* Sc2Hf2N3 (P-1), neutral Sc-on-Hf antisite, 28-atom cell, from the pure elements: BLYP (remark: doubtful: it includes the strain energy of another functional's geometry) ΔE_f -0.56 eV
* Ta5As2P3 (No. 187), neutral vacancy on the Ta sublattice (VTa) (site 3 of 3), 30-atom cell, from the pure elements: DFT (r2SCAN) ΔE_f 4.50 eV
* MnSnSb2O8 (No. 65), neutral vacancy on the Sb sublattice (VSb), 24-atom cell, from the pure elements: DFT (r2SCAN) (remark: not the ground state; doubtful) ΔE_f 6.55 eV
* Ni7Ge4 (nickel germanide) (No. 187), neutral vacancy on the Ni sublattice (VNi) (site 1 of 4), 33-atom cell, Ni-rich: DFT (LDA) (remark: doubtful: it includes the strain energy of another functional's geometry) ΔE_f 0.30 eV
* HfSn4S6Se4 (P3m1), neutral S vacancy (site 4 of 6), 45-atom cell, from the pure elements: r²SCAN+D3(BJ) ΔE_f 1.80 eV
* Hf2Zr2NbS10 (hafnium zirconium niobium sulfide) (No. 156), neutral vacancy on the Zr sublattice (VZr) (site 1 of 2), 45-atom cell, from the pure elements: r²SCAN+D3(BJ) (remark: doubtful: the cells may differ in a second way, such as a distortion that only some of them made, so their differences needn't come from the stated change) ΔE_f 8.23 eV
* Rb2TeO4 (rubidium tellurate) (No. 139), neutral H interstitial defect (H(i)), 35-atom cell, from the pure elements: rev-vdW-DF2 (remark: doubtful: it includes the strain energy of another functional's geometry) ΔE_f -0.59 eV
* Ge5Si4C (No. 44), neutral antisite Si on the Ge sublattice (SiGe) (site 2 of 5), 50-atom cell, from the pure elements: DFT-PBEsol ΔE_f -0.06 eV
* Mg-Pt-Al compound MgPt6Al (No. 123), neutral vacancy on the Al sublattice (VAl), 32-atom cell, from the pure elements: mBEEF (remark: doubtful: it includes the strain energy of another functional's geometry) ΔE_f 4.15 eV
* Hf3TiPd2 (P4mm), neutral Pd vacancy (13-fold site), 24-atom cell, from the pure elements: DFT (r2SCAN) ΔE_f 2.62 eV
* LaIrIn4 (Pmma), neutral La vacancy, 24-atom cell, from the pure elements: r²SCAN+SOC (remark: doubtful: it includes the strain energy of another functional's geometry) ΔE_f 2.70 eV
* Pb2Cd2S3Te (No. 6), neutral vacancy on the Cd sublattice (VCd) (next to 3 S and 1 Te), 32-atom cell, from the pure elements: hybrid DFT (HSE06) (remark: doubtful: it includes the strain energy of another functional's geometry) ΔE_f 3.10 eV
* Ca2Pb (dicalcium plumbide) (No. 62), neutral Cu interstitial defect (Cu(i)), 24-atom cell, Pb-rich: PET-OMat-S (machine-learned potential) ΔE_f 0.93 eV
* FeTeO3F (No. 14), neutral Cu interstitial defect (Cu(i)), 48-atom cell, from the pure elements: DFT (r2SCAN) (remark: not the ground state; doubtful) ΔE_f 1.16 eV
* Mo3VSe4Te4 (No. 1), neutral vacancy on the Te sublattice (v(Te)) (site 3 of 4), 24-atom cell, from the pure elements: DFT (r2SCAN) (remark: doubtful: it includes the strain energy of another functional's geometry) ΔE_f 2.24 eV
* Sr3Nb4O12 (strontium niobium oxide) (No. 204), neutral vacancy on the Sr sublattice (VSr), 38-atom cell, from the pure elements: r²SCAN+SOC (remark: doubtful: it includes the strain energy of another functional's geometry) ΔE_f 3.82 eV